Computed values

Interstitial Fe in zinc-blende ZnSe [F-43m] (charge +1, 3 unpaired electrons, no free-carrier scattering, 1e20 defects/cm³, 300 K, relaxation-time approximation) was studied in r²SCAN + T-matrix and Boltzmann transport (remark: this method missed its lab check on dopants that give free carriers; the defect's scattering is probably a little low; leaves out scattering by the defect's spin or reorientation), where its frequency up to which the spectral thermal conductivity integrates to 50% of κ_lat equals 1.3 THz and its phonon MFP Λ at κ_cum/κL = 50% equals 110 nm. Interstitial Ta in 4H-SiC [P63mc] (4H polytype, charge +3, no free-carrier scattering, 1e20 defects/cm³, 300 K, relaxation-time approximation) was studied in PBEsol (partly with r²SCAN force constants) + T-matrix and Boltzmann transport (remark: the same calculation in r2SCAN missed its lab check on dopants that give free carriers; the defect's scattering is probably a little low; from a small supercell, whose images affect the defect strongly), where its frequency up to which the spectral thermal conductivity integrates to 50% of κ_lat equals 2.1 THz and its phonon MFP Λ at κ_cum/κL = 50% equals 540 nm. Within PBEsol (partly with r²SCAN force constants) + T-matrix and Boltzmann transport, substitutional Li on the Ga site in α-gallium mononitride (neutral defect with 2 unpaired electrons, concentration 1 × 10²⁰ cm⁻³, T = 300 K, RTA) (remark: the same calculation in r2SCAN missed its lab check; leaves out scattering by the defect's spin or reorientation; the change in the bonds probably reaches beyond the atoms calculated; from a small supercell, whose images affect the defect strongly; sensitive to a small gap between the defect's levels) is found to have a frequency up to which the spectral thermal conductivity integrates to 50% of κ_lat of 2.0 THz and a phonon MFP Λ at κ_cum/κL = 50% of 680 nm. Within PBEsol (partly with r²SCAN force constants) + T-matrix and Boltzmann transport, substitutional Ta on the Al site in α-aluminum(III) oxide [R-3c, No. 167] (neutral defect with 2 unpaired electrons, concentration 1 × 10²⁰ cm⁻³, T = 300 K, RTA) (remark: the same calculation in r2SCAN missed its lab check; leaves out scattering by the defect's spin or reorientation; may not be converged in the phonon mesh; sensitive to a small gap between the defect's levels) is found to have a frequency up to which the spectral thermal conductivity integrates to 50% of κ_lat of 5.3 THz and a phonon MFP Λ at κ_cum/κL = 50% of 21 nm.